DFT results

| compound | symmetry | system | method | remark | result |
|---|---|---|---|---|---|
| Ru₂Si | Pnma, no. 62 | (001) top surface, current in that plane and perpendicular to [010], single crystal with fully diffuse surfaces | r²SCAN + a Boltzmann size-effect model | not checked against measurements; its bulk resistivity comes from a calculation that missed its lab check | 295 K resistivity of a square nanowire, 5 nm × 5 nm cross-section 93.0 μΩ·cm; 295 K resistivity of a square nanowire, 10 nm × 10 nm cross-section 74.4 μΩ·cm; 295 K resistivity of a square nanowire, 20 nm × 20 nm cross-section 65.4 μΩ·cm |
| single Mo adatom on a pseudomorphic Ta monolayer on Mo(110) | - | - | RPBE | not checked against measurements; the added element's arrangement is assumed | ΔE_hop, easy direction 0.479 eV |
| gaseous [FeCl2]2 | - | - | PBE0-D3(BJ) | a ground state's spin is unsure | energy of the nonet relative to the singlet 7 kJ/mol |
| gaseous HfCl3(O2CH) | - | name: trichloro(formato)hafnium | ωB97M-V//ωB97X-D3(BJ) | not checked against measurements | vertical IP 11.54 eV; IP_ad 10.60 eV; electron affinity at the fixed neutral geometry 0.56 eV; EA_adiab 1.03 eV; vertical electron detachment energy of the anion 2.51 eV |
| 4H-SiC | - | boron substitutional on silicon, 4H polytype, charge -1, on the Si site with 4 C at 1.89 to 1.90 Å, atom: C with 1 B at 1.78 Å and 3 Si at 1.88 Å, 1.8 Å from the defect | r²SCAN ΔSCF | such values missed their lab check | C 1s binding energy shift with respect to the corresponding site in the pristine bulk -0.66 eV; ΔE_B(C 1s) relative to the perfect-crystal C site average -0.69 eV; initial-state contribution to the C 1s core-level shift relative to the same site in the perfect crystal -0.60 eV; core-hole screening component of the carbon 1s XPS chemical shift vs. the same crystallographic site in the defect-free crystal -0.06 eV |
| the gas-phase insertion ScCl3 + SiCl2 → Sc(SiCl3)Cl2 | - | - | CCSD(T)//ωB97X-D3(BJ) | the same calculation in ωB97M-V missed its lab check on transition metals' reaction enthalpies | ΔH of reaction at 298 K -84.4 kJ/mol |
| O atom loss from gaseous POBr₂ to form PBr₂ | - | - | ωB97M-V//ωB97X-D3(BJ) | not checked against measurements | energy required to break the bond at T = 0 K 4.81 eV |
| Si DB backed by three Si atoms near the Si(001)/SiO₂ interface | - | 0.8 Å into the Si from interface 2 | HSE06 hybrid DFT | one site in one model | total spin magnetization in charge state -1 0.00 μB; shortest bond length of the Si atom, to Si, charge state -1 2.352 Å; net atomic charge on the Si atom from IAO population analysis, charge state -1 -0.30 e |
| CHCHC(ads) → C₂H₂(ads) + C(ads) on θ-CuAl₂(001) with Al termination | - | - | r²SCAN+rVV10//rev-vdW-DF2 | the same calculation in rev-vdW-DF2 missed its lab check | activation barrier relative to the adsorbed reactant 1.04 eV |
| gas-phase dissociative ionization e⁻ + TeMeCl → TeMe + Cl⁺ + 2 e⁻ | - | - | ωB97M-V//ωB97X-D3(BJ) | not checked against measurements | thermochemical threshold at 0 K 15.59 eV |
| silicon vacancy near the interface between SiO₂ and Si₀.₇₅Ge₀.₂₅(001) strained to the Si lattice | - | 8.9 Å into the Si0.75Ge0.25 from interface 2, at a site bonded to 1 Ge + 3 Si | TASK | one site in one model; a nearby site is lower; a lower state of another sort isn't counted; not converged with the cell's size; the same calculation in HSE06 missed its lab check | disproportionation energy U_eff for 2 D^q → D^(q+1) + D^(q−1), q = 0 0.44 eV; disproportionation energy U_eff for 2 D^q → D^(q+1) + D^(q−1), q = -1 0.25 eV |
| Si substituting for one Cu atom at a depth of 1.8 Å in Cu(100) | - | - | rev-vdW-DF2 | - | height of Si relative to the top atomic plane of the clean surface -1.73 Å; Si offset from the lattice site 0.02 Å; shortest Si–Cu distance 2.51 Å; AIM atomic charge q_Si 0.19 e; maximum host-atom displacement 0.05 Å |